Crystal & Symmetry & Theory & Remark & Electronic density of states near the Fermi level (within about 0.4 eV) [states/eV per atom] \\
\hline
Cs₂BiF₆ & P3̄m1, #164 & hybrid DFT (HSE06) & doubtful: the average over energy may be far from the value at the Fermi level itself, and can even change the other way & 0.300 \\